Computed values

Task: estimate the PBEsol on r²SCAN geometries result for Ga migration by the vacancy mechanism in Ta (Im-3m) (on Ta's site, paired with a vacancy of Ta) (remark: not checked against measurements).
Answer: migration energy for three-dimensional diffusion 0.89 eV, highest saddle-point energy for solute jumps, relative to the most stable solute–vacancy pair 0.61 eV and solute–vacancy binding energy (positive = attractive) 0.44 eV

Task: estimate the DD-PBE0 result for diffusion of the O vacancy along the Σ3 (112)[1-10] symmetric tilt grain boundary in rock-salt MgO (charge 0) (remark: the same calculation in r2SCAN missed its lab check).
Answer: migration barrier Em, [11̄0] direction 2.93 eV and migration barrier Em, [111̄] direction 2.93 eV

Task: estimate the PBEsol result for diffusion of the B interstitial or interstitialcy along the Σ19 (331)[1-10] symmetric tilt grain boundary in diamond-cubic Si (charge 0) (remark: not checked against measurements; a filled level lies in the conduction band, so the defect's own charge may not be the cell's).
Answer: migration barrier Em, [116̄] direction 1.37 eV, lowest activation energy for migration along the boundary minus that in the bulk 0.20 eV and migration barrier in the easiest direction minus the bulk's, plus the segregation energy -0.34 eV

Task: estimate the RPBE result for diffusion of the pair of substitutional Cl and a vacancy on Si sites along the (011) twin boundary in C54 TiSi2 (axes ordered a < b < c) (remark: not checked against measurements).
Answer: migration barrier Em, [100] direction 2.32 eV, migration barrier Em, [011̄] direction 2.01 eV, lowest activation energy for migration along the boundary minus that in the bulk 0.88 eV and migration barrier in the easiest direction minus the bulk's, plus the segregation energy -0.19 eV

Task: estimate the r2SCAN result for vacancy-mediated migration of Fe in cubic ZrC (Fm3̄m) (substitutional on the Zr site, paired with V_Zr) (remark: not checked against measurements; a lower path may be missing; activation energies built on it missed their lab check).
Answer: migration energy for three-dimensional diffusion 4.24 eV and highest saddle-point energy for solute jumps, relative to the most stable solute–vacancy pair 4.04 eV

Q: What does RPBE give for diffusion of the Mo_Au-v_Au complex in cubic Au (Fm3̄m) (path: the lowest for long-range travel)?
A: The migration barrier is 1.21 eV.

Q: What does RPBE on r²SCAN geometries give for vacancy-mediated migration of Rh in cubic NbC (Fm3̄m) (substitutional on the C site, paired with V_C) (remark: not checked against measurements; the ideal crystal is unstable in this method; activation energies built on it missed their lab check)?
A: The migration energy for three-dimensional diffusion is 2.53 eV and the highest saddle-point energy for solute jumps, relative to the most stable solute–vacancy pair is 1.67 eV.

Task: estimate the PBEsol result for diffusion of the O self-interstitial along the (-101) twin boundary in monoclinic HfO2 (charge -2) (remark: the same calculation in r2SCAN missed its lab check; no finite-size charge correction).
Answer: migration barrier Em, [1̄01̄] direction 1.09 eV

Q: What does RPBE give for diffusion of the F interstitial or interstitialcy along the (10-12) twin boundary in WC-type TaN (remark: not checked against measurements)?
A: The migration barrier Em, [12̄10] direction is 1.63 eV.

Task: estimate the PBEsol result for diffusion of the pair of substitutional W and a vacancy on Al sites along the Σ5 (310)[001] symmetric tilt grain boundary in CsCl-type IrAl (remark: not checked against measurements).
Answer: migration barrier Em, [13̄0] direction 5.34 eV

Q: What does RPBE on r²SCAN geometries give for vacancy-mediated migration of Ga in hexagonal WC (P6̄m2) (substitutional on the C site, paired with V_C) (remark: not checked against measurements; activation energies built on it missed their lab check)?
A: The activation energy for migration within the (001) plane is 3.14 eV, the upper bound on the migration barrier for three-dimensional diffusion is 5.58 eV and the highest saddle-point energy for solute jumps, relative to the most stable solute–vacancy pair is 1.96 eV.

Task: estimate the RPBE on r²SCAN geometries result for interstitial Ir diffusion in tetragonal TiAlN₂ (I4₁/amd) (ordered alloy) (remark: not checked against measurements).
Answer: activation energy for migration in the [100] direction 1.98 eV, migration energy for three-dimensional diffusion 2.15 eV and solution energy at the highest saddle point, relative to bulk Ir 10.57 eV

Q: What does PBEsol give for diffusion of the interstitial F along the Σ11 (113)[1-10] symmetric tilt grain boundary in fluorite CoSi2 (remark: not checked against measurements; some host atoms leave their sites in the lowest form)?
A: The migration barrier Em, [332̄] direction is 3.25 eV.

Task: estimate the optB86b-vdW on r²SCAN geometries result for Ir migration by the interstitial mechanism in RhSi (Pnma) (axes b < a < c) (remark: not checked against measurements).
Answer: activation energy for migration in the [010] direction 1.30 eV, migration energy for three-dimensional diffusion 2.24 eV, solution energy at the highest saddle point, relative to bulk Ir 4.07 eV, true interstitial energy above the ground-state configuration on a host lattice site 0.27 eV and activation energy for migration as a true interstitial, with no stop on a host atom's site 1.84 eV

Q: What does r2SCAN give for diffusion of the Be_La-v_La complex in hexagonal La₂O₃ (path: the lowest for long-range travel within one plane, charge -4) (remark: the pair may not be bound; not checked against measurements)?
A: The migration barrier is 0.80 eV.

Task: estimate the optB86b-vdW on r²SCAN geometries result for Zn migration by the interstitial mechanism in Ti (P63/mmc) (remark: not checked against measurements; activation energies built on it missed their lab check).
Answer: migration energy for three-dimensional diffusion 0.47 eV and activation energy for migration as a true interstitial, with no stop on a host atom's site 0.10 eV

Q: What does PBEsol give for interstitial Br diffusion in alpha-quartz GeO₂ (P3₁21) (path: the lowest for long-range travel along one line, charge +1) (remark: not checked against measurements)?
A: The migration barrier is 0.95 eV, the ΔVm (> 0 if the migration barrier rises under compression) is 7.0 Å^3, the strain derivative of the migration barrier for biaxial strain in the (001) plane (tensile positive) is -33 meV/%, the minimum strain derivative of the migration barrier over orientations, uniaxial stress along [100] (tensile strain positive) is -49 meV/% and the (∂Em/∂ε)_max over orientations, uniaxial stress along [100], tension positive is 15 meV/%.

Q: What does optB86b-vdW on r²SCAN geometries give for Si migration by the vacancy mechanism in NiSi2 (Fm-3m) (self-diffusion) (remark: not checked against measurements; an upper bound; activation energies built on it missed their lab check)?
A: The migration energy for three-dimensional diffusion is 1.17 eV.

Task: estimate the r2SCAN result for vacancy-mediated migration of Fe in trigonal Ta₂N (P3̄1m) (substitutional on the Ta site, paired with V_Ta) (remark: not checked against measurements; activation energies built on it missed their lab check).
Answer: activation energy for migration within the (001) plane 3.20 eV, upper bound on the migration barrier for three-dimensional diffusion 3.60 eV and highest saddle-point energy for solute jumps, relative to the most stable solute–vacancy pair 1.70 eV

Task: estimate the PBEsol result for interstitial Ca diffusion in cubic Y₂O₃ (Ia3̄) (path: the lowest for long-range travel, charge +2) (remark: not checked against measurements).
Answer: migration barrier 1.56 eV, ΔVm (> 0 if the migration barrier rises under compression) 5.6 Å^3, dE_m/dε for in-plane biaxial strain, (001) plane (ε > 0 in tension, min. over orientations) -171 meV/%, dE_m/dε for in-plane biaxial strain, (001) plane (ε > 0 in tension, max. over orientations) 25 meV/%, minimum strain derivative of the migration barrier over orientations, uniaxial stress along [110] (tensile strain positive) -143 meV/% and (∂Em/∂ε)_max over orientations, uniaxial stress along [110], tension positive 58 meV/%

Q: What does PBEsol on r²SCAN geometries give for vacancy-mediated migration of K in cubic Al (Fm3̄m) (substitutional on the Al site, paired with V_Al) (remark: not checked against measurements)?
A: The migration energy for three-dimensional diffusion is 0.83 eV, the highest saddle-point energy for solute jumps, relative to the most stable solute–vacancy pair is 0.83 eV and the solute–vacancy binding energy (positive = attractive) is 0.70 eV.

Task: estimate the PBEsol on r²SCAN geometries result for interstitial vanadium diffusion in tetragonal Ti₂CN (I4₁/amd) (ordered alloy) (remark: not checked against measurements).
Answer: activation energy for migration in the [100] direction 0.72 eV, migration energy for three-dimensional diffusion 1.01 eV and solution energy at the highest saddle point, relative to bulk V 7.98 eV

Q: What does PBEsol give for diffusion of the pair of substitutional Si and a vacancy on Cu sites along the Σ5 (310)[001] symmetric tilt grain boundary in θ-CuAl2 (remark: not checked against measurements; the defect's lowest form includes an antisite, and might come apart; a path might leave an antisite behind; a lower path may exist)?
A: The migration barrier Em, [001] direction is 1.16 eV, the migration barrier Em, [13̄0] direction is 2.39 eV, the lowest activation energy for migration along the boundary minus that in the bulk is 0.13 eV and the migration barrier in the easiest direction minus the bulk's, plus the segregation energy is -0.24 eV.

Task: estimate the PBEsol on r²SCAN geometries result for interstitial Zn diffusion in orthorhombic IrSi (Pnma) (cell setting with b < a < c) (remark: not checked against measurements).
Answer: activation energy for migration in the [010] direction 0.27 eV, activation energy for migration within the (100) plane 0.87 eV, migration energy for three-dimensional diffusion 1.17 eV and solution energy at the highest saddle point, relative to bulk Zn 2.47 eV

Q: What does PBEsol give for diffusion of the pair of substitutional Cu and a vacancy on Ru sites in bulk CsCl-type RuAl (remark: not checked against measurements)?
A: The migration energy is 2.35 eV.

Task: estimate the PBEsol result for Si_W-V_W pair in tetragonal WSi₂ (I4/mmm) (remark: the same calculation in r2SCAN missed its lab check on diffusion in compounds; a lower path may exist).
Answer: in-plane migration energy Em (⊥ c) 4.67 eV, basal-plane migration barrier relative to the lowest metastable state on the path 4.48 eV and migration energy along the c axis 6.81 eV

Task: estimate the r2SCAN result for interstitial Nb diffusion in hexagonal TaB₂ (P6/mmm) (remark: not checked against measurements; the ideal crystal is unstable in this method).
Answer: activation energy for migration within the (001) plane 1.37 eV, upper bound on the migration barrier for three-dimensional diffusion 2.50 eV, solution energy at the highest saddle point, relative to bulk Nb 12.43 eV, true interstitial energy above the ground-state configuration on a host lattice site 0.09 eV and activation energy for migration as a true interstitial, with no stop on a host atom's site 2.41 eV

Q: What does optB86b-vdW on r²SCAN geometries give for vacancy-mediated migration of Be in hexagonal Ti₂AlN (P6₃/mmc) (substitutional on the Al site, paired with V_Al) (remark: not checked against measurements; activation energies built on it missed their lab check)?
A: The activation energy for migration within the (001) plane is 0.75 eV and the highest saddle-point energy for solute jumps, relative to the most stable solute–vacancy pair is 0.70 eV.

Task: estimate the PBEsol result for diffusion of the S_O-v_O complex in zircon-type ZrSiO₄ (path: the lowest for long-range travel, charge +2) (remark: not checked against measurements).
Answer: migration barrier 2.38 eV, ΔVm (> 0 if the migration barrier rises under compression) 4.4 Å^3, strain derivative of the migration barrier for biaxial strain in the (001) plane (tensile positive) -12 meV/%, minimum strain derivative of the migration barrier over orientations, uniaxial stress along [100] (tensile strain positive) -135 meV/% and (∂Em/∂ε)_max over orientations, uniaxial stress along [100], tension positive 123 meV/%

Q: What does RPBE on r²SCAN geometries give for vacancy-mediated migration of Na in cubic Mo₃Al (Pm3̄n) (substitutional on the Mo site, paired with V_Mo) (remark: not checked against measurements; an upper bound; activation energies built on it missed their lab check)?
A: The activation energy for migration in the [010] direction is 3.77 eV, the upper bound on the migration barrier for three-dimensional diffusion is 4.35 eV and the highest saddle-point energy for solute jumps, relative to the most stable solute–vacancy pair is 2.02 eV.

Task: estimate the r2SCAN result for Hf migration by the vacancy mechanism in Ni3Si (Pm-3m) (starting from Hf on Ni's site and a vacancy of Ni, whose lowest pair has Hf moved to Si's site) (remark: not checked against measurements; an upper bound; activation energies built on it missed their lab check).
Answer: migration energy for three-dimensional diffusion 1.34 eV and highest saddle-point energy for solute jumps, relative to the most stable solute–vacancy pair 0.18 eV

Q: What does r2SCAN give for diffusion of the pair of substitutional Cl and a vacancy on Al sites in bulk CsCl-type NiAl (remark: not checked against measurements)?
A: The migration energy is 2.16 eV.